Computed values

- FePTe₃ in R-3, No. 148: LDA computed band gap 0.00 eV
- theta-aluminum oxide(001) slab, 16.5-Å-thick slab: PET-OMat-S (machine-learned potential) surface energy 1.46 J/m2 [experiment: Al2O3 (phase not stated): mean surface energy = 0.905 J/m² (polycrystal)]
- indium(III) nitride (InN) in F-43m, No. 216, (110) surface plane, 7.1-Å-thick slab: PET-OMat-S (machine-learned potential) surface energy 1.30 J/m2
- SnF4 in I4/mmm, sheet, 2 layers: LDA computed smallest direct gap 3.726 eV
- ordered Hf₀.₅Ti₀.₅NCl in P2₁/m, No. 11, two-dimensional (2D) nanosheet, 2-layer: rSCAN electron affinity 5.23 eV
- FeNi₄(001) slab in Immm, No. 71, 6.1-Å-thick slab: LDA density of states within about 0.2 eV of the Fermi level 1.758 states/eV per atom, spin polarisation near the Fermi level -65.25 %, largest spin moment on one atom 2.429 μB
- Au₂InGa₂, thin (0001)-oriented layer, approximately 13 Å thick, indexed in the unit cell of the ordered structure: r²SCAN work function 4.22 eV
- PdAu in R-3m, No. 166, Hg replacing Au, 1 in every 16 substituted: WC density of states within about 0.4 eV of the Fermi level 0.599 states/eV per atom
- Ti₂Mo₂C₃ in R3m, No. 160, neutral Mo antisite on the Ti site (site 2 of 2), 28-atom supercell, elemental reference states: SevenNet-l3i5 (machine-learned potential) formation energy 1.07 eV
- vacancy-ordered double perovskite rubidium hexachloropalladate(111) slab in Fm-3m, No. 225, 5.7-Å-thick slab: PBEsol ionization potential 6.71 eV
- In2Al2P3As in Cmm2: PBE+D3(BJ)-ATM bulk modulus 73 GPa
- BiTaS₄ in Cm, No. 8: PBE+D3(BJ) bulk modulus 37 GPa
- Sc2InAlO6 in R3, Si substituting for Al, 1 in 4: PET-OMat-S (machine-learned potential) substitution energy 1.49 eV
- ordered In₀.₆Al₀.₄As in R3m, No. 160, neutral Al-site vacancy (site 2 of 2), supercell size: 40 atoms: PBEsol computed gap between filled and empty levels 0.000 eV
- CaAl₂Si₂(11-20) slab in P-3m1, No. 164, 6.2-Å-thick slab: PBE surface energy 0.93 J/m2
- Y₂Sc₂In₂GaN₇ in Imm2, No. 44: PET-OMat-S (machine-learned potential) highest zone-centre vibration of the computed cell 607.9 cm⁻¹
- orthorhombic nickel germanide(010) slab in Pnma, No. 62, 7.0-Å-thick slab: PBE density of states within about 0.4 eV of the Fermi level 0.554 states/eV per atom
- ordered W₀.₅Mo₀.₅SSe in Cm, No. 8: r2SCAN+D3(BJ) lattice constant a 12.77 Å, lattice constant b 3.235 Å, lattice constant c 5.605 Å, density 7.273 g/cm³, mean distance to the nearest neighbour 2.443 Å, β of the conventional cell 98.42 °
- ordered NiSi₀.₅Ge₀.₅ in Pmc2₁, No. 26: r²SCAN density of states within about 0.2 eV of the Fermi level 0.257 states/eV per atom
- Hf₂Al₃ in Fdd2, No. 43: PBEsol density of states within about 0.2 eV of the Fermi level 0.506 states/eV per atom
- zinc-blende ZnSe in F-43m, (110) surface, 4.0 Å film: PBE+D4 computed band gap 2.45 eV [experiment: bulk ZnSe (F-43m): band gap = 2.8 eV (0 K)]
- chromium trifluoride (CrF₃) in R-3c, No. 167, Zn replacing Cr, 25% Zn doping: r²SCAN net spin moment of the cell 8 μB, largest spin moment on one atom 2.728 μB
- gold (Au), (001) surface plane, 12.2-Å-thick slab: RPBE density of states within about 0.2 eV of the Fermi level 0.265 states/eV per atom
- V₂WC₃(10-10) slab in P-62c, No. 190, 12.8-Å-thick slab: PBEsol density of states within about 0.2 eV of the Fermi level 0.714 states/eV per atom